Calculated properties

| Crystal | Case | Theory | ⟨d(N–Y)⟩ over 2 Y neighbors of the defect N [Å] |
|---|---|---|---|
| cubic Y2O3 | nearest-neighbor N_O–V_Y pair, C1-symmetric defect with net charge -3 | HSE06 at r²SCAN's lattice | 2.225 |